When the reaction Ge-Ge + H2 → Ge-H + H-Ge of one molecule with one Ge-Ge bond in GeSe in the amorphous state (breaking one 2.7 Å bond picked to give a low-energy transition state, where the target Ge bonds to 3 Se and 1 Ge and the outgoing Ge to 2 Se and 2 Ge, making angles of 101°, 113° and 127° with the bond being broken) is calculated with r2SCAN+rVV10 (remark: not checked against measurements; a learned potential made the glass; other bonds change too), the energy of the pre-reaction complex relative to the gas-phase molecule and the bare glass is 0.45 eV. When C on O's site with added H near the interface of amorphous Al2O3 on amorphous In3GaZn2O8 (0.3 Å into the amorphous Al2O3 from interface 1) is calculated with TASK (remark: one site in one model; one charge is only metastable; the passivant doesn't stay bonded at the defect; includes a wider rearrangement of the stack; an unsure charge correction; the same calculation in HSE06 missed its lab check), the ε(+5/+4) − E_VBM, a-In₃GaZn₂O₈ is 3.19 eV. When Co at the coherently matched interface of an h-BN bilayer with Cu(111) (areal solute density 1/0.66 nm⁻², commensurate 1:1 surface cells, θ = 0°, ε(BN) = 0.7%, 0.7%) is calculated with r2SCAN+rVV10 (remark: not checked against measurements; an idealized interface, with no sites tried inside the BN), the energy change on moving the solute from a substitutional site in bulk Cu to the most stable segregation site is 0.01 eV. We ran r2SCAN meta-GGA on a free-standing 4.71 nm thick (010) film of zirconium disilicide (ZrSi₂) [Cmcm, #63] (atomic layers: 31, termination: Si on Zr (both faces), unrelaxed first interlayer spacing: 2.14 Å, temperature: 300 K, current direction: [001]) (remark: not checked against measurements) and found that its width-normalized ballistic conductance is 22.5 G₀/nm, its specific ballistic conductance Gb/A is 0.371 ×10¹⁵ S/m², its ratio of ballistic conductance per cross-sectional area to that of the bulk is 0.991 and its conductivity ratio σ/σ_bulk assuming equal, constant relaxation times is 0.907. We ran transition-state theory with Eckart tunneling on PW6B95-D3(BJ)//ωB97X-D3(BJ) on the gas-phase protolysis MoBr4 + H2O2 → Mo(OOH)Br3 + HBr (remark: the same calculation in ωB97M-V missed its lab check on rates) and found that its log10 of the high-pressure-limit rate constant (cm³ molecule⁻¹ s⁻¹) at 100 °C is -17.0, its log10 of the high-pressure-limit rate constant (cm³ molecule⁻¹ s⁻¹) at 200 °C is -16.3, its log10 of the high-pressure-limit rate constant (cm³ molecule⁻¹ s⁻¹) at 300 °C is -15.8 and its log10 of the high-pressure-limit rate constant (cm³ molecule⁻¹ s⁻¹) at 400 °C is -15.5. When the reaction N2H4 → NHNH2* + H* (dissociative adsorption) on bare Au(111) (1.16 nm² cell) is calculated with transition-state theory on RPBE//r2SCAN+rVV10 (remark: r2SCAN+rVV10 missed its lab check on barriers; this method's largest rise lies between other states), the log10 of the reaction rate per free site in s⁻¹ from the gas at 1 Torr and 100 °C is -15.3, the log10 of the reaction rate per free site in s⁻¹ from the gas at 1 Torr and 200 °C is -11.4, the log10 of the reaction rate per free site in s⁻¹ from the gas at 1 Torr and 300 °C is -8.9 and the log10 of the reaction rate per free site in s⁻¹ from the gas at 1 Torr and 400 °C is -7.0. When the gas-phase ligand exchange Mo((CH3)3CN)2(N(CH3)2)2 + Al(CH3)3 → Mo((CH3)3CN)2(N(CH3)2)(CH3) + Al(N(CH3)2)(CH3)2 is calculated with ωB97X-D3(BJ), the r(Mo–C) for the bond formed in the first product is 2.13 Å, the Mo–C Mayer bond order in the first product (new bond) is 1.10, the Hirshfeld charge of Mo in the first product is 0.73 e, the length of the newly formed Al–N bond in the second product is 1.78 Å, the Mayer bond index for the Al-N bond formed in the second product is 1.14 and the Hirshfeld atomic charge of Al in the second reaction product is 0.57 e. When H₂ adsorbed on (110)-oriented, Al/Ir-terminated IrAl after prior adsorption of 7.8 Cl atoms per nm² (1.02 nm² of surface per periodic cell) is calculated with optB88-vdW//rev-vdW-DF2 (remark: the same calculation in rev-vdW-DF2 missed its lab check on clean surfaces), the adsorption energy E_ads (negative = bound) is -0.07 eV. When an In atom (bonded to 6 O; 3.95 Å from the defect) at an O vacancy with one H 2.6 Å away (charge -1; as H on metal; the missing O was bonded to 4 In; the metals nearest to the vacant site are In at 1.8 Å, In at 2.1 Å, In at 2.3 Å, In at 3.0 Å and In at 3.9 Å) in In₂O₃ in the amorphous state is calculated with r2SCAN meta-GGA (remark: such values missed their lab check, which had only other elements; a learned potential made the glass; it may ionize in a larger cell; metals trap two of the electrons, and in HSE06 such forms are almost never as stable as charge +1), the nuclear quadrupole interaction constant C_Q(¹¹⁵In) is -139 MHz and the electric-field-gradient (EFG) asymmetry η is 0.63. We ran DD-PBE0 on HSE06 geometries on a H–Zn defect pair (Hᵢ–Zn_Al) in 2H-aluminum nitride (charge -1, spin 1/2, about Cs symmetry, nucleus: Al with 4 N at 1.87 to 1.90 Å, 4.0 Å from the atom with the most spin) (remark: this charge is never the stable one) and found that its ²⁷Al quadrupolar coupling constant is 1.95 MHz and its spin density integrated over the atom's Voronoi cell is 0.011 electrons. We ran r2SCAN meta-GGA on Ga on Si's site next to Se on Si's site in diamond cubic Si [Fd-3m] (net spin 0 μB at charge +1 and 1 μB at charge 0) (remark: depends on the cell's size; such barriers missed their lab check, and real ones can be far lower) and found that its Eb (Marcus), electron capture, q = +1 is 0.11 eV and its classical thermal barrier for hole capture from the 1D configuration-coordinate model, starting charge state 0 is 2.00 eV. We ran DFT (PBEsol) on Si substitution for Hf at the (101) twin boundary in m-HfO₂ (q = 0, 1 solute atom per 0.82 nm²) (remark: not checked against measurements) and found that its energy change on moving the solute from a substitutional site in bulk HfO₂ to the most stable segregation site is -0.91 eV.